DFT results

FeGeSbO6 in P-31c was studied in DFT-HSE06, where its ΔHf equals -1.53 eV atom⁻¹. Within DFT-r2SCAN, In2V2O7(20-1) in C2/m is found to have an E_surf of 0.90 J m⁻². YPt3P in P4mm was studied in DFT-r2SCAN, where its ΔHf equals -1.11 eV atom⁻¹. C6H10O2N2·H2O in P-1 was studied in r2SCAN+rVV10, where its density equals 1.44 g/cm3, its signed distance to the hull of all other phases (positive above) equals 101 meV/atom and its atomisation energy per atom equals 4.47 eV atom⁻¹. Mg32SnSi15 in Im-3m was studied in r2SCANh, where its calculated energy band gap equals 0.71 eV. Within DFT-r2SCAN, Sr2NiNbO6 in I4/m (remark: the magnetic order is undecided) is found to have a maximum on-site magnetic moment of 0.92 μB, a net magnetization of 0.00 T, a magnitude of the spin polarization at the Fermi level of 0.00 % and an energy gain of the FM state over the most stable alternative spin configuration of -1 meV per magnetic atom. Within DFT-r2SCAN, Bi16Mg7InO48(111) in Fmmm is found to have an E_surf of 1.23 J m⁻². Within r2SCAN+U+rVV10, perovskite HoVO3 is found to have a density of 7.98 g/cm3 and a signed distance to the hull of all other phases (positive above) of -61 meV/atom. CaThSb2 in R-3m was studied in r2SCAN+rVV10, where its ΔHf equals -1.20 eV atom⁻¹. Within DFT-PBEsol, a dilute Bi solute in Mo3Si4 in I4/mmm is found to have an enthalpy of dissolution per Bi atom of 2.84 eV, a dissolution energy of bismuth at saturation of 2.84 eV and a volume change per Bi solute atom of 12.4 Å³. TaS5 in Cmcm was studied in rev-vdW-DF2, where its density equals 4.51 g/cm3 and its DOS at EF equals 0.28 per eV per atom. Within r2SCAN+rVV10, KAg2Te2(10-2) in P21/m is found to have an E_surf of 0.44 J m⁻². Within r2SCAN+rVV10, RbYO2 in R-3m is found to have a shear elastic modulus of 54 GPa and a Young's modulus of 135 GPa. Fe7Ni5 in Cmmm was studied in DFT-r2SCAN, where its ΔHf equals -0.06 eV atom⁻¹. The (012) surface of Y3Cu9Al2 in Immm was studied in DFT-r2SCAN (remark: perhaps lowered by a distortion), where its E_surf equals 1.42 J m⁻². Within DFT-r2SCAN, Sc3MgAl in Cmcm is found to have a maximum on-site magnetic moment of 0.39 μB, a net magnetization of 0.10 T, a magnitude of the spin polarization at the Fermi level of 1 % and an energy gain of the FM state over the most stable alternative spin configuration of 7 meV per magnetic atom. Mg2AlCr3S8 in R-3m was studied in DFT-r2SCAN, where its incompressibility equals 88 GPa. Within DFT-r2SCAN, BaAl4Se7(210) in Pmn21 is found to have an E_surf of 0.49 J m⁻². Within r2SCAN+rVV10, LiGd2S3 in C2/c (remark: 88% if the elements aren't told apart) is found to have a Wulff area fraction of the main facet family of 58 %. Y15VO16(O2)8 in Cm was studied in DFT-r2SCAN, where its incompressibility equals 156 GPa. Rb7O3F in Cmcm was studied in DFT-r2SCAN, where its elongation of the equilibrium crystal habit equals 1.099, its flatness of the Wulff construction equals 1.05, its Wulff area fraction of the main facet family equals 57 %, its Wulff-averaged surface energy equals 0.16 J m⁻², its ΔEf (5 nm particle) equals -1.314 eV atom⁻¹ and its Wulff shape sphericity Ψ equals 0.84. Ca3MgO4 in Cmmm was studied in r2SCAN0, where its total magnetic moment per atom equals 0.00 Bohr magnetons per atom. Within r2SCAN+rVV10, CoNb3Se8 in P2/m is found to have an interlayer sliding barrier of 2.70 meV Å⁻² and a sliding energy barrier (higher value if there are two interlayer gaps) of 2.70 meV Å⁻². scheelite-type LiBiF4 was studied in DFT-HSE06, where its calculated minimum vertical gap between the valence and conduction bands equals 6.54 eV.